r2SCAN run on VNi12AuZn2 [I4/mmm] finished: largest atomic moment = 0.51 μB, magnetisation = 0.27 T, size of the spin polarisation at Fermi level = 63 %
r2SCAN run on CaCr6Te13O36 [#143] finished: largest atomic moment = 2.39 μB, magnetisation = 0.00 T, lead of parallel spins over the best other order = -16 meV per magnetic atom
r2SCAN+rVV10 run on TiNb3S6 [Pmma] (remark: the magnetic order is undecided) finished: largest atomic moment = 0.81 μB, magnetisation = 0.07 T, size of the spin polarisation at Fermi level = 79 %
r2SCAN run on NiCo3Ge6Te6 [R-3] (remark: the magnetic order is undecided) finished: largest atomic moment = 0.24 μB, magnetisation = 0.03 T, size of the spin polarisation at Fermi level = 38 %, lead of parallel spins over the best other order = 1 meV per magnetic atom
r2SCAN run on Tl2Ni3Fe3Te6 [#174] finished: largest atomic moment = 2.96 μB, magnetisation = 0.00 T, size of the spin polarisation at Fermi level = 0.00 %, lead of parallel spins over the best other order = -83 meV per magnetic atom
r2SCAN run on LiSrCo25Ni15Al4B12 [R3m] finished: largest atomic moment = 1.58 μB, magnetisation = 0.77 T, size of the spin polarisation at Fermi level = 40 %, lead of parallel spins over the best other order = 12 meV per magnetic atom
PBEsol run on NaNiV3O9 [Ama2] (remark: the magnetic order is undecided) finished: largest atomic moment = 1.43 μB, magnetisation = 0.11 T
r2SCAN run on Mg3Co2Ge [Fd-3m] finished: largest atomic moment = 1.32 μB, magnetisation = 0.00 T, size of the spin polarisation at Fermi level = 0.00 %, lead of parallel spins over the best other order = -51 meV per magnetic atom
r2SCAN+rVV10 run on Ba7Ti8O24 [#221] (remark: the magnetic order is undecided) finished: largest atomic moment = 0.10 μB, magnetisation = 0.05 T, size of the spin polarisation at Fermi level = 79 %, lead of parallel spins over the best other order = 1.5 meV per magnetic atom
r2SCAN run on SrIrO4 [#62] finished: largest atomic moment = 0.35 μB, magnetisation = 0.00 T, lead of parallel spins over the best other order = -22 meV per magnetic atom
r2SCAN+U run on PbNi2SnO6 [#146] finished: largest atomic moment = 1.68 μB, magnetisation = 0.00 T, lead of parallel spins over the best other order = -30 meV per magnetic atom
r2SCAN+U run on iron(II) molybdate [#13] finished: largest atomic moment = 3.40 μB, magnetisation = 0.00 T, lead of parallel spins over the best other order = -9.2 meV per magnetic atom
r2SCAN run on MgNiIr [#74] (remark: the magnetic order is undecided) finished: largest atomic moment = 0.05 μB, magnetisation = 0.02 T, size of the spin polarisation at Fermi level = 0.00 %, lead of parallel spins over the best other order = 0.0 meV per magnetic atom
r2SCAN run on Ag7CmNbV7O8F32 [#1] (remark: the magnetic order is undecided) finished: largest atomic moment = 6.44 μB, magnetisation = 0.14 T, lead of parallel spins over the best other order = 0.0 meV per magnetic atom
r2SCAN run on GdH9C6O9 [P21] (remark: the magnetic order is undecided) finished: largest atomic moment = 6.90 μB, magnetisation = 0.33 T, lead of parallel spins over the best other order = 0.0 meV per magnetic atom
r2SCAN run on Ca3Eu2C3P2 [#62] finished: largest atomic moment = 6.76 μB, magnetisation = 0.83 T, lead of parallel spins over the best other order = 7 meV per magnetic atom